First-principles data

phosphorus at a Σ = 17 (410)[001] symmetrical tilt boundary in an fcc copper bicrystal, most favorable segregation site, 1 solute per 0.79 nm² by r2SCAN -> shortest P–Cu interatomic distance involving the solute 2.25 Å, P solute charge from Bader analysis -0.56 e, Voronoi cell volume of the P solute 11.6 Å3